First-principles data

Calculations on LaTiF7 (P21/c) with DFT (r2SCAN) yield an occupation n_5d per La atom of 0.8, a centre of gravity of the occupied La 5d states with respect to the top of the valence band of -2.03 eV, an occupation n_4f per La atom of 0.2, a centre of gravity of the occupied La 4f states with respect to the top of the valence band of -1.23 eV, an occupation n_3d per Ti atom of 1.7 and a centre of gravity of the occupied Ti 3d states with respect to the top of the valence band of -2.78 eV. Calculations on AlRu4Ti3 (No. 139) with DFT (r2SCAN) yield an occupation n_3d per Ti atom of 2.7, a mean energy of the filled titanium 3d states measured from the Fermi level of -2.27 eV, an occupation n_4d per Ru atom of 7.4, a mean energy of the filled ruthenium 4d states measured from the Fermi level of -2.39 eV, an occupation n_3p per Al atom of 2.2 and a mean energy of the filled aluminum 3p states measured from the Fermi level of -3.25 eV.